{"compound": "monoclinic RePd₆Au₂", "space_group": "C2/m", "method": "DFT-r2SCAN", "N(E) within ~0.2 eV of E_F [states/eV per atom]": 1.086}
{"compound": "inverse spinel Mg₂TiO₄", "space_group": "Imma", "system": "biaxially strained by -3% in the (010) plane", "method": "DFT-PBEsol", "lattice parameter along the a axis [Å]": 5.752, "length of lattice vector b [Å]": 6.080, "unit cell dimension c [Å]": 8.219, "ρ [g/cm^3]": 3.709, "mean nearest-neighbour distance [Å]": 1.940, "minimum distance from Mg to its nearest neighbors [Å]": 1.941, "experiment": "unstrained Mg2TiO4 (cubic, Fd-3m): density = 3520 kg/m³, or 3.52 g/cm³"}
{"compound": "hexagonal Y₃PdNiCuSi₃", "space_group": "P6̄", "system": "biaxially strained by -2.4% in the (0001) plane", "method": "DFT-HSE06", "computed bandgap [eV]": 0.0}
{"compound": "orthorhombic Sr₂ZnPAs", "space_group": "Cmc2₁", "method": "mBEEF", "heat of formation [eV atom⁻¹]": -1.1}
{"compound": "SnSi5C2", "space_group": "Pmm2", "system": "+5.4% shear strain between [010] and [100]", "method": "SCAN+rVV10", "remark": "doubtful", "optical constant k at λ = 589 nm": 3.799}
{"compound": "rhombohedral KReBr₆", "space_group": "R3̄", "method": "OFR2", "net spin moment [μB/atom]": 0.2}
{"compound": "NiAs-type IrSn", "space_group": "P6₃/mmc", "method": "DFT-PBEsol", "heat of formation [eV atom⁻¹]": -0.2}
{"compound": "Ta2NbC3", "space_group": "Cmcm", "method": "DFT-r2SCAN", "N(E) within ~0.4 eV of E_F [states/eV per atom]": 0.303}